We ran r2SCAN+U on AgFeF5 [C2/c] and found that its largest site-resolved magnetic moment is 4.01 μ_B, its μ_0M_s is 0.00 T and its FM stabilisation energy against the most favourable competing order is -133 meV per magnetic atom. When BaAgZnO3 [Cmc21] is calculated with r2SCAN meta-GGA, the D_calc is 6.62 g cm⁻³, the energy relative to the most stable decomposition products is 38 meV per atom, the cohesive energy per atom is 4.07 eV/atom and the total DOS at the Fermi energy is 0.13 per eV per atom. We ran r2SCAN+rVV10 on BAs [P63/mmc] (treated as non-magnetic) and found that its ΔEf is 0.3 eV/atom. We ran r2SCAN meta-GGA on GdLa4O7 [R-3m] and found that its ΔEf is -3.5 eV/atom. When HfMnN2 [I41/amd] is calculated with r2SCAN+U, the largest site-resolved magnetic moment is 4.09 μ_B, the μ_0M_s is 0.00 T and the FM stabilisation energy against the most favourable competing order is -36 meV per magnetic atom. We ran PBEsol+DMFT at 600 K with a fixed double counting, paramagnetic on Al6Pd3Fe2Li [P-3m1] (double counting: fixed, bands: pbesol, kelvin: 600) and found that its paramagnetic DMFT band gap is 0.0 eV, its mass enhancement m*/m from DFT+DMFT is 1.64, its DMFT Sommerfeld coefficient per mole of formula units is 16.7 mJ/(mol K²), its max. long-lived local moment mz (DMFT, PM phase) is 0.46 μ_B and its largest DMFT instantaneous local moment m_inst along the spin quantisation axis is 1.69 μ_B. When the (212) surface of HgAu3V10Nb2 [Pmmm] is calculated with DFT (PBEsol), the work function Φ is 4.3 eV. When Ni3TiO5 [P3] is calculated with r2SCAN+U (remark: the magnetic order is undecided), the largest site-resolved magnetic moment is 1.68 μ_B, the μ_0M_s is 0.09 T and the FM stabilisation energy against the most favourable competing order is -62 meV per magnetic atom. When BiRu2O5 [P2/m] is calculated with r2SCAN+rVV10, the D_calc is 8.49 g cm⁻³, the energy relative to the most stable decomposition products is 103 meV per atom, the cohesive energy per atom is 4.90 eV/atom and the total DOS at the Fermi energy is 0.24 per eV per atom. We ran r2SCAN+rVV10 on AuTlSe2 [P4/mbm] and found that its D_calc is 8.72 g cm⁻³, its cohesive energy per atom is 3.14 eV/atom and its total DOS at the Fermi energy is 0.065 per eV per atom. We ran r2SCAN+rVV10 on V3Se5 [P-1] and found that its V/N is 20 A^3/atom. When Mo3LaBa3O12 [P-1] is calculated with r2SCAN+U, the D_calc is 6.48 g cm⁻³ and the energy relative to the most stable decomposition products is 24 meV per atom.